Simulation summary

When Pt2GaBr7 (#12) is calculated with r2SCAN+rVV10, the density is 5.54 g/cc, the formation energy with respect to competing phases is 59 meV atom⁻¹ and the energy of cohesion is 3.05 eV atom⁻¹.